Crystal	Symmetry	Case	expt.	Functional	Remark	net spin moment [Bohr magnetons per atom]
Ni3Pt3Fe2	P-4m2	(001) biaxial strain, ε = -3%	-	DFT-PBEsol	-	1.14
NiCO3	R-3c	-	-	LDA+U	-	0.00
alpha-CrCsCl3	-	moments aligned ferromagnetically	-	DFT-HSE06	-	0.80
SnMn3N	R-3m	(0001) biaxial strain, ε = +1%	unstrained SnMn3N (perovskite, Pm-3m): saturation moment per atom = 0.396 μB (ferromagnetic, per Mn atom)	DFT-PBE	-	0.00
Rh2CuO4	Fd-3m	(001) biaxial strain, ε = +1%	-	DFT-PBE	-	0.07
Co3Ca2Sr2F14	P-62m	-	-	PBE+U	-	0.14
VWO4	P-421m	-	-	DFT-PBE	-	0.12
V2MnCrO8	C2/m	-	-	DFT-r2SCAN	-	0.58
TiZrMn2O6	R3	uniaxially strained by +0.5% along [1-100]	-	PBE+U	-	0.00
CoI2	R-3m	under 3 GPa	-	rev-vdW-DF2	-	0.33
PdMn	R-3m	-	-	DFT-PBEsol	not the ground state	2.13
RbV3O6F	R-3	-	-	DFT-r2SCAN	-	0.27
Fe7Ni	Cmmm	at the lattice parameters of NiCu7	-	LAK	-	2.53
CoAgCu2	P4/mmm	at 2.5 GPa	-	DFT-PBEsol	-	0.41
Mn3WO6	R3	-	-	DFT-PBEsol	-	0.50
TiRuSrBaO6	P42/mmc	-	-	DFT-HSE06	doubtful	0.20
KCoCrF6	C2/c	-	-	DFT-r2SCAN	-	0.00
GaCoCdO4	Pnma	-	-	DFT-r2SCAN	-	0.00
CoTa	P-6m2	-	-	DFT (LDA)	-	0.25
LaCoO3	Imma	-3% biaxial strain in the (010) plane	LaCoO3 (phase not stated): saturation moment per atom = 0.14 μB (epitaxial film under tensile strain)	DFT-PBE	-	0.09
PtCoFe2	Cmcm	+3% [010]/[100] shear strain	-	DFT (LDA)	-	1.83
Cr3GdB4O12	R32	-	-	PBE+U	-	0.80
NiCo5Ti4	P4/mmm	(110) biaxial strain, ε = -1%	-	DFT-PBEsol	-	0.07
RbPCrO4	Pna21	-	-	PBE+U	-	0.00
L12-ordered Fe3Pt	-	-	saturation moment per atom = 2.2 μB (Cu3Au (L1_2) type, ordered, extrapolated to 0 K, magnetization)	DFT-PBEsol	-	2.02
CrN	I4/mmm	-	-	optB86b-vdW	-	0.00
PbMnBaAs	Imm2	-	-	DFT-r2SCAN	-	0.00
MnNiSb	I-4m2	at the lattice parameters of AuMnSb	unstrained MnNiSb (C1b, F-43m): saturation moment per atom = 1.3 μB	WC	-	0.00
NiO	-	sheet	-	DFT-PBE	-	0.45
AuPtEu2	Fm-3m	(001) biaxial strain, ε = -1.2%	-	DFT-PBEsol	-	3.45
GaFe3	Pm-3m	at the lattice parameters of Fe3Si	-	DFT-PBE	-	1.69
Fe2AlO4 spinel	Fd-3m	-	-	DFT-PBEsol	-	1.29